When monoclinic Sn6Ge8SiC5 (Pm, #6) is calculated with RPBE (remark: doubtful: it includes the strain energy of another functional's geometry), the formation energy is 0.65 eV/atom.

We ran SevenNet-0+D3(BJ) (machine-learned potential) on CdInAlO4 (R3m) and found that its volume is 12.5 Å³/atom.

When the (010) surface of In2GaPAs2 (Cm) (4.2 Å film) is calculated with PBE0@PBE, the calculated smallest direct gap is 3.036 eV.

When the (111) L12 scandium trialuminide surface (11.8 Å film) is calculated with LDA, the density of states within about 0.2 eV of the Fermi level is 0.493 states/eV per atom.

When P incorporated on the C sublattice in tetragonal NbZrCN (P4/mmm, #123) (under +3.6% of biaxial strain in the (001) plane (on the ordered crystal's own axes), 1 in 8) is calculated with PBEsol, the lattice constant a is 3.290 Å, the lattice constant c is 4.543 Å, the mean distance from the doped site to its 6 nearest neighbours is 2.491 Å and the change in volume per atom is 1.615 %.

When the (010) surface of Sn3GeSi2 (Imm2) (6.5 Å film, hydrogen-capped) is calculated with PBE, the electron affinity is 3.98 eV.

We ran PET-OMat-S (machine-learned potential) on a neutral Cl vacancy (6-fold site) in VLi6Cl8 Suzuki phase (30-atom cell, from the pure elements) and found that its formation energy is 4.71 eV.

We ran PBE on a neutral Cs vacancy in CsCl-type cesium hydride (Pm-3m, #221) (32-atom cell, H-rich) and found that its formation energy is 1.69 eV.